At the HSE level, Ti substituting for Sc (site 1 of 3) in Sc3GaAl4N8 (Cm) (1 in 6) shows a theoretical widest gap in the density of states around E$_F$ of 2.697 eV, a theoretical E$_{LUMO}$ − E$_{HOMO}$ of 1.630 eV, a total spin magnetic moment of the cell of 1 μ_B and a largest atomic spin magnetic moment of 0.709 μ_B.
According to rVV10, Nb substituting for Bi in SrBi2O6 (P-31m) (16.7% Nb) has a theoretical widest gap in the density of states around E$_F$ of 1.091 eV and a theoretical E$_{LUMO}$ − E$_{HOMO}$ of 1.091 eV. Measurements on undoped SrBi2O6 (PbSb2O6 type, P-31m) find a band gap of 1.93 eV.
According to HISS, Sr2Cd11C13N26 (P-1) (far pair) has a theoretical widest gap in the density of states around E$_F$ of 4.300 eV and a theoretical E$_{LUMO}$ − E$_{HOMO}$ of 4.300 eV.
According to DD-r2SCANH, neutral antisite Pb on the Se sublattice (next to 3 Ba, 2 Pb and 1 Sr) in Ba$_2$SrPbSe$_4$ (P2/m) (periodic cell with 32 atoms) has a theoretical widest gap in the density of states around E$_F$ of 1.015 eV, a theoretical E$_{LUMO}$ − E$_{HOMO}$ of 1.015 eV, a total spin magnetic moment of the cell of 2 μ_B and a largest atomic spin magnetic moment of 0.517 μ_B.